| Crystal | Space group | Method | Result | lab value |
|---|---|---|---|---|
| TlCoPt$_3$O$_8$ | R$\bar{3}$m | HSE06 | calculated E$_g$ (direct) 3.36 eV | - |
| NpOs$_2$ | Fd$\bar{3}$m | r2SCAN | formation energy per atom -0.18 eV/atom | - |
| Li$_2$TiO$_3$ | Cmc2$_1$ | HSE06 | formation energy per atom -2.70 eV/atom | Li2TiO3 (A): formation enthalpy = -1670.7 kJ/mol, or -2.8859 eV/atom (298 K) |
| CdCrF$_6$ | R$\bar{3}$ | PBE | maximum local magnetic moment 1.59 μ_B; saturation magnetic polarisation J$_s$ 0.20 T; FM stabilisation energy against the most favourable competing order 2 meV per magnetic atom | - |